1. underdense amorphous InGaZnO4 of density 5.24 g/cm³, In atom (bonded to 6 O; 3.03 Å from the defect) at interstitial H (charge -1; as a hydroxyl; nearest metals Ga at 2.4 Å, Zn at 2.5 Å, Ga at 2.6 Å, Zn at 2.6 Å and Zn at 3.0 Å): r²SCAN (remark: such values missed their lab check, which had only other elements; a learned potential made the glass; metals trap two of the electrons, and in HSE06 such forms are almost never as stable as charge +1; includes a lasting rearrangement of the glass; the sign means little, as η is near 1) ¹¹⁵In quadrupole coupling C_Q (eQV_zz/h) -108 MHz, quadrupolar asymmetry 0.95
2. polar orthorhombic Hf0.5Zr0.5O2(111) thin film (space group Pca2_1) with molybdenum (111) top and bottom electrodes shorted together, film: 6 cation layers, ordered alloy, single domain, electrodes: BCC Mo strained to film, interfaces: abrupt, polarization reference: cubic fluorite: LDA on r2SCAN+rVV10 geometries (remark: not checked against measurements; the electrode is strained by up to 7.2%) out-of-plane E-field in the film (negative if depolarizing) 1.6 MV/cm
3. gaseous RhF(CO)3, name: tricarbonylfluororhodium: ωB97X-D3(BJ) largest C–Rh–F bond angle 180 °
4. V_O near the a-Al2O3/bixbyite-In2O3(001) interface, 1.1 Å into the amorphous Al2O3 from interface 2, total charge 0, reaction: the O vacancy + H2 → 2 H on its cations: HISS (remark: one path at one site in one model; an end point may not be fully relaxed; may include a change elsewhere in the stack; not checked against measurements) E_IS relative to neutral site + H2(g) 0.63 eV, final-state energy relative to the isolated neutral site and gas-phase H2 -1.02 eV
5. an extra Ti atom in amorphous W4N, relaxed from the largest voids, mean over sites: PBEsol on r2SCAN geometries (remark: not checked against measurements; a learned potential made the glass; the glass settled further at some sites) incorporation energy with respect to bulk Ti -0.41 eV
6. SiO2 in non-crystalline form, reaction Si-O + CH3OH → Si-OCH3 + H-O of one molecule with one Si-O bond, for one representative 1.63 Å Si–O bond, attacked Si coordinated by 4 O, leaving O by 2 Si, Si–O–Si angle 126°: r2SCAN+rVV10 (remark: this method missed its lab check on reaction energies; a learned potential made the glass) Δ_rE relative to the infinitely separated molecule and glass, negative if exoergic 0.69 eV
7. the gas-phase dissociative ionization e⁻ + H3PO4 → PO(OH)2⁺ + OH + 2 e⁻, parent molecule: phosphoric acid: B2GP-PLYP-D3(BJ)//ωB97X-D3(BJ) (remark: not checked against measurements) 0 K thermochemical limit for the reaction 13.14 eV
8. Gd-doped tetragonal (P42/nmc) ZrO2 with Gd on 6.25% of cation sites and compensating vacancies on 1.56% of O sites, polar-phase (111) in-plane lattice, ε_∥ = +2%, this phase in its lowest-energy epitaxial orientation, single quasirandom Zr30Gd2O63 supercell: PBEsol (remark: not checked against measurements; the tetragonal cell is distorted, and is tetragonal only on average; 4f levels left out) calculated electronic band gap (counting any defect levels) 3.92 eV
9. reaction H2O + Ge(SiH3)4 → Ge(OH)(SiH3)3 + SiH4 in aqueous solution, undissociated species, c = 1 mol/L, pure H2O as implicit solvent only: PBE0-D3(BJ)/SMD//B3LYP-D4 (remark: checked against only a few measurements) ΔG of reaction (25 °C) 32.1 kJ/mol
10. Si in Fd-3m, cubic, decohesion at a (111) layer of interstitial hydrogen atoms, 3.9 H atoms/nm² (1 per 2 primitive surface cells), charge-neutral supercell, cleaved between atomic layers 2.36 Å apart: PBEsol on rescaled r2SCAN geometries (remark: not checked against measurements; may be of another magnetic state) change in the work of rigid separation from the pure host value, per hydrogen atom -2.23 eV, ideal cleavage strength (rigid separation, estimated at the opening where the r2SCAN stress peaks) 13.6 GPa, relative change in peak traction compared with the pure crystal, estimated at the r2SCAN peak opening -36.5 %
11. HfZrO4 in Pc, Pt on Hf's site, polar orthorhombic phase, Hf and Zr in alternate (001) planes, charge -2: r²SCAN (remark: such values missed their lab check, which had only other elements) initial-state Zr 3d BE shift vs. pristine bulk (one atom, 2.9 Å from defect center) -0.21 eV, initial-state Zr 3d BE shift vs. pristine bulk (one atom, 3.0 Å from defect center) -0.24 eV, initial-state Zr 3d BE shift vs. pristine bulk (one atom, 3.1 Å from defect center) -0.26 eV, initial-state Zr 3d BE shift vs. pristine bulk (one atom, 3.4 Å from defect center) -0.25 eV, initial-state Hf 4f BE shift vs. pristine bulk (one atom, 3.7 Å from defect center) -0.49 eV, initial-state Zr 3d BE shift vs. pristine bulk (one atom at 4.1 Å from the defect center, lower-valued of 2 distinct environments there) -0.61 eV
12. surface step cyclo[C(CH2CH3)CH2CH2CH2CH]* → cyclo[C(CH2CH3)CH2CH2CHCH]* + H* on the Ru/Si-terminated CsCl-type RuSi(110) surface: harmonic transition-state theory on RPBE//rev-vdW-DF2 log10 of the reverse rate coefficient in s⁻¹ per surface site at 300 °C, for unit coverages of the reacting species 7.7, base-10 logarithm of the reactive sticking coefficient at 300 °C -19.4
13. fluorinated (-111) surface of monoclinic ZrO2 with 18.0 F atoms per nm², ligand transfer F* + SiCl4 → Cl* + SiFCl3, which hands Cl to a top Zr atom (originally bonded to 5 F and 3 O), simulation cell with a 1.33 nm² cross-section parallel to the surface: ωB97M-V//r2SCAN+rVV10 (remark: not checked against measurements; includes a rearrangement after desorption; the starting site has a lower form; the surface is metastable, as it has a lower form) energy to desorb the gaseous product 0.04 eV
14. gas-phase dissociation As(vinyl)2⁻ → As(vinyl)⁻ + C2H3: ωB97M-V//ωB97X-D3(BJ) (remark: not checked against measurements) dissociation energy D_0 3.31 eV
15. Pca2₁ Hf0.5Zr0.5O2 with Y on 12.5% and Nb on 12.5% of the cation sites, zero stress, one Hf12Zr12Y4Nb4O64 SQS supercell, best unconstrained minimum-energy path found for switching 32 f.u.: r2SCAN+rVV10 (remark: not checked against measurements) ΔE_sw (switching barrier) 21.5 meV per formula unit
16. the reaction NH* → H* + N* on Al/Ni-terminated NiAl(110): harmonic transition-state theory on RPBE//rev-vdW-DF2 200 °C forward rate constant, log10(k/s⁻¹) -4.4, 300 °C forward rate constant, log10(k/s⁻¹) -1.3, 400 °C forward rate constant, log10(k/s⁻¹) 0.9, log10 of the reverse rate coefficient in s⁻¹ per surface site at 300 °C, for unit coverages of the reacting species 2.4